HSEsol gives RhAuIn4(101) surface in P4/mmm, No. 123 (7.4-Å-thick slab) a work function of 4.13 eV. optB88-vdW predicts that Sb_Ge in MgPt7Ge2Bi2 in Fmmm, No. 69 (sublattice concentration 1/4) has a density of states within about 0.4 eV of the Fermi level of 0.518 states/eV per atom. r2SCAN gives V3Mn2Fe(110) surface in P4/mmm, No. 123 (8.0-Å-thick slab) (remark: doubtful) a density of states within about 0.2 eV of the Fermi level of 0.700 states/eV per atom, a spin polarisation near the Fermi level of -22.04 % and a largest spin moment on one atom of 3.450 μB. HSE06 gives a (101) surface slab of Mg4GaSn (approx. thickness: 11 Å, orientation: {111} (parent cubic basis), substitution: Al for outermost Mg) a calculated band gap of 0.00 eV. r2SCAN predicts that Ge substituting for Nb in Nb2AlC MAX phase in P63/mmc (1 in 16) has a lattice constant a of 3.096 Å, a lattice constant c of 14.10 Å, a mean distance from the doped site to its 3 nearest neighbours of 2.576 Å and a change in volume per atom of 0.471 %. r2SCAN gives Vac_Zn^0 (site 2 of 3) in Be3CdZn3S7 in R3m, No. 160 (42-site supercell) (remark: doubtful: the moment doesn't fit the electron count, so bands are partly filled on this k-mesh) a calculated widest gap near the Fermi level of 2.322 eV and a calculated gap between filled and empty levels of 0.000 eV. HSE06 gives Sr2ZnNP in P2_1/m, No. 11 a calculated band gap of 1.67 eV. LDA gives SnGe in Cm, No. 8 a density of states within about 0.4 eV of the Fermi level of 0.118 states/eV per atom. r2SCAN gives Ni_Al in Ti3AlC in R-3m, No. 166 (sublattice concentration 1/7) a lattice constant a of 5.881 Å, a lattice constant c of 7.195 Å, a mean distance from the doped site to its 12 nearest neighbours of 2.899 Å and a change in volume per atom of -0.703 %. PBEsol predicts that AuGaSe2(100) surface in Pna2_1, No. 33 (10.1-Å-thick slab) has an ionization potential of 5.37 eV. PBEsol predicts that Ba2Mn2Al5In in I4/mmm, No. 139 has a shear modulus (Hill average) of 47.05 GPa, a Young's modulus (Hill average) of 115.6 GPa, a highest zone-centre vibration of the computed cell of 411.9 cm⁻¹, an energy of mixing from BaMnAl3 and BaMnIn3 in the Pm-3m structure of 14.21 meV/atom, a Poisson's ratio (Hill average) of 0.229 and a longitudinal speed of sound in a polycrystal of 5.258 km/s. LDA gives As_O (next to 2 Ge and 1 Si) in GeSiO4 in Cmmm, No. 65 (sublattice concentration 1/32) a net spin moment of the cell of 1 μB and a largest spin moment on one atom of 0.315 μB.